Simulation summary

DFT (PBE) run on NaLiAl2O4 (space group Pc) finished: unit-cell parameter a = 5.084 Å, unit-cell parameter b = 6.808 Å, c-axis lattice parameter = 5.405 Å, calculated density = 2.625 g/cm³, mean nearest-neighbor separation = 1.858 Å, conventional unit cell angle β = 90.31 deg